Calculated properties

RuAgSn4 (No. 69), neutral Ru_i, 24-atom simulation cell, with respect to the elemental phases by PBEsol => defect formation energy 0.69 eV
TaCrMo4C4 (No. 10) by PBEsol => energy relative to the composition-weighted average of TaMo2C2 and CrMo2C2 in their R-3m forms 16.59 meV/atom, polycrystalline Poisson's ratio ν (Hill average) 0.315, longitudinal wave velocity of the polycrystalline aggregate 6.835 km s⁻¹, aggregate shear-wave velocity VS 3.552 km s⁻¹, Debye temperature derived from elastic moduli 528.3 K
Zr4Zn2S (No. 12), (100)-oriented surface, 4.4 Å thick by vdW-DF3-opt2 (remark: doubtful: it includes the strain energy of another functional's geometry) => surface energy 1.90 J m-2
V10Ge7 (P-31m), Sb substituting for Ge (12-fold site), 1 in 14 by HSEsol => electronic density of states near the Fermi level (within about 0.4 eV) 0.502 states/eV per atom
MgZnCo4S8 (F-43m), neutral S vacancy (next to 3 Co and 1 Mg), 28-atom cell by GW (G₀W₀@r2SCAN) => calculated largest Eg near the Fermi energy 1.200 eV, calculated energy of the lowest unoccupied state relative to the highest occupied state 1.200 eV
PtSbSe (No. 198), (001)-oriented surface, 12.7 Å thick by PBEsol => surface energy 0.52 J m-2
Rb2LiTiCl6 (P-3m1), (10-10) surface, 6.0 Å film by HSE12s => maximum local spin moment 0.875 μ_B
PtAl4Si (No. 123) by HSE06 => electronic density of states near the Fermi level (within about 0.4 eV) 0.235 states/eV per atom
Ba5Ca (No. 123), (101)-oriented surface, 13.7 Å thick by vdW-DF-cx => work function φ 0.64 eV
MoRu2Ni (No. 123) by HSE06 => electronic density of states near the Fermi level (within about 0.4 eV) 0.488 states/eV per atom
half-Heusler TiNiSi by PBEsol => length of lattice vector a 5.515 Å, density ρ 5.331 g/cc, nearest-neighbor distance averaged over all atoms 2.388 Å, average distance from Ti to its 4 nearest neighbors 2.388 Å
La2Sc (No. 155), K_La (next to 6 La and 6 Sc), substitution level 1/16 by r2SCAN => length of lattice vector a 6.363 Å, cell parameter along the c axis 17.14 Å, ⟨dNN⟩ (dopant site, 12-fold coordination) 3.759 Å, relative variation of the volume per atom 1.795 %
CaScAuTe3 (No. 11), (100)-oriented surface, 7.8 Å thick by r2SCAN => work function φ 4.50 eV
BaAl2S4 (barium aluminum sulfide) (No. 97) by LDA => calculated smallest valence-to-conduction band gap at the same k-point 3.603 eV [measured: BaAl2S4 (cubic, Pa-3): band gap 4.1 eV]
Si3C (No. 164) by PBEsol => electronic density of states near the Fermi level (within about 0.4 eV) 0.224 states/eV per atom
SnGe3 (No. 122), In_Sn, substitution level 1/8 by vdW-DF-C09 => electronic density of states near the Fermi level (within about 0.4 eV) 0.136 states/eV per atom